[DFT (r2SCAN)] orthorhombic AuTa₂ in Fmmm, no. 69: mean density of states in a window of roughly ±0.2 eV centred on EF = 0.571 states/eV per atom, average band velocity magnitude at EF = 5.504 10⁵ m/s
[DFT (PBEsol)] hexagonal BaLiP in P6₃/mmc, no. 194, (112̄0) slab, 9.0 Å thin film: surface energy γ = 0.8 J/m2
[r2SCAN+D3(BJ)+SOC] orthorhombic Mo₆Ta₅Zr in Immm, no. 71, (0 0 1) slab, 20.4 Å thin film (remark: doubtful: it includes the strain energy of another functional's geometry): surface energy γ = 3.4 J/m2
[DFT (PBEsol)] rhombohedral Hg₂Cd₃S₂Te₃ in R3m, no. 160, (112̄0) slab, 6.6 Å thin film: valence band maximum below the vacuum level = 5.3 eV
[DFT (r2SCAN)] hexagonal InSc₄GeC₂ in P6̄m2, no. 187: formation energy per atom = -0.8 eV per atom
[DFT (PBEsol)] hexagonal NiTiSi in P6̄2m, no. 189: bulk elastic modulus = 188 GPa
[OFR2] cubic AlPdIrZr in F4̄3m, no. 216: mean density of states in a window of roughly ±0.2 eV centred on EF = 0.556 states/eV per atom, average band velocity magnitude at EF = 4.634 10⁵ m/s
[DFT (r2SCAN)] tetragonal AlFeGe in P4/nmm, no. 129: formation energy per atom = -0.1 eV per atom
[DFT (PBEsol)] HfZr3TiN5 in I4mm: formation energy per atom = -1.9 eV per atom
[hybrid DFT (HSE06)] triclinic KSb₂Se₄ in P1̄, no. 2, neutral selenium on the antimony site (5-fold site), 28-atom simulation cell: computed energy gap between occupied and unoccupied states = 0.664 eV, total magnetic moment per cell = 1 Bohr magnetons, largest local spin magnetic moment μ_spin = 0.322 Bohr magnetons
[rVV10] trigonal In₈Te₄Se₃S in P3m1, no. 156, antimony-on-tellurium substitution (site 1 of 4), 1/12 substitution (remark: doubtful): total magnetic moment per cell = 0.302 Bohr magnetons, largest local spin magnetic moment μ_spin = 0.030 Bohr magnetons
[rev-vdW-DF2] rock-salt CdS in Fm3̄m, no. 225, palladium-on-cadmium substitution, 1/27 substitution: computed energy gap between occupied and unoccupied states = 0.131 eV